DFT results

formula  symmetry  system  theory  cell volume per atom [Å³/atom]
Fe5Pt3Ni2  P4/mmm  -4.5% isotropic strain within the (100) plane  PBEsol  11.8
VMoS2Se2  P-6m2  -  LDA  17.9
Cs2Rb2Cl3Br  P4mm  +0.8% biaxial strain in the (100) plane  PET-MAD-S 1.6 (machine-learned potential)  34.6
In2GaAl2P5  R3m  +1.2% uniaxial strain along [1-100]  GFN1-xTB (tight binding)  23.5
Ge2As2Te5  P-3m1  -  LDA  25.9
TiTa2NbC4  Cmmm  +1.6% biaxial strain in the (001) plane  LDA  10.8
ordered PbS0.4Se0.6  R-3m  -  PBE  28.8
bismuth phosphide (BiP)  R3m  -  PBEsol  24.8